DFT results

[optB88-vdW//rev-vdW-DF2] *MoCl5 → *MoCl4 + *Cl on NH*-precovered Mo(110), 5.3 NH* nm⁻², surface cell area 1.12 nm² (remark: the same calculation in rev-vdW-DF2 missed its lab check on clean surfaces' barriers; the layer rearranges into a higher form than its reference, and a lower one may exist; the clean surface's value is doubtful; further bonds break past the saddle): energy of the transition state less that on the clean surface, both relative to the gas = 0.48 eV
[PBEsol on rescaled r2SCAN geometries (VASP)] indium phosphide (InP) (F-43m, No. 216), Be_In at the (111) CTB, rotation-type twin, total supercell charge -1 (remark: not checked against measurements; uncertain by about 0.005 eV from the potential step across the fault): segregation energy (on the site nearest the fault plane, negative if bound, from the side of the polar fault on which the guest's energy is lower) = 0.038 eV, segregation energy (on the lowest site near the fault, negative if bound, from the side of the polar fault on which the guest's energy is lower) = 0.002 eV
[HSE06 ΔSCF on r2SCAN+rVV10 geometries] OH-terminated α-cristobalite SiO2(101) bearing 4.9 single Si–OH groups per square nanometer, N atom (in C9H22N3, which has no bond to the surface; bonded to H and 2 C) of reacted N,N'-diisopropyl-N'',N''-dimethylguanidine (turned into C9H22N3 (with H from the slab, with no bond to the surface)), adsorbed at an areal density of 0.61/nm² (remark: its lab check passed, but had no case like this; other products may be lower): core-level N 1s binding energy (from the vacuum level of the adsorbate-free surface, calibrated to one measured line) = 405.99 eV
[HSE06 on r2SCAN geometries] a-InGaZnO4 obtained at a quenching rate of 3 K ps⁻¹, In atom (bonded to 6 O at 2.09 to 2.40 Å), pristine, quenched model 3 (remark: such values missed their lab check, which had only other elements; a learned potential made the glass): quadrupole coupling C_Q of ¹¹⁵In = 209 MHz
[binary-encounter-Bethe (BEB) theory on Hartree-Fock orbitals with an ωB97M-V threshold] gaseous SnMe2(tBu), name: (tert-butyl)dimethyltin (remark: not checked against measurements): total electron-impact ionization cross section at 50 eV = 20.2 Å², total electron-impact ionization cross section at 70 eV = 21.0 Å², total electron-impact ionization cross section at 100 eV = 20.1 Å², total electron-impact ionization cross section at 200 eV = 15.5 Å², total electron-impact ionization cross section at 500 eV = 8.90 Å², total electron-impact ionization cross section at 1000 eV = 5.35 Å²
[r2SCAN meta-GGA] tetragonal (P42/nmc) ZrO2 doped with 6.25 at.% Ge (cation basis), polar-phase (111) in-plane lattice, ε∥ = -3%, this phase in its lowest-energy epitaxial orientation, single quasirandom Zr30Ge2O64 supercell (remark: not checked against measurements; the tetragonal cell is distorted, and is tetragonal only on average): mean optical permittivity = 4.93
[rev-vdW-DF2//r2SCAN+rVV10] TiN(111) surface with a full O monolayer at bulk-continuation N sites, one in three O present as O-H, reaction O-H* + HfCp2Cl2 → O-Hf(C5H5)Cl2* + CpH (HfCp2Cl2 = dichlorobis(cyclopentadienyl)hafnium), 0.93 nm² supercell (remark: r2SCAN+rVV10 missed its lab check on barriers; a structure isn't fully relaxed; the path was followed in a higher electronic state): activation barrier (from the adsorbed state) = 1.72 eV, transition-state energy (relative to the separated reactants) = 0.78 eV
[B2GP-PLYP-D3(BJ)//ωB97X-D3(BJ)] gas-phase dissociation GeH2(NMe3) → GeH(NMe3) + H (remark: not checked against measurements): bond dissociation energy at 0 K = 2.95 eV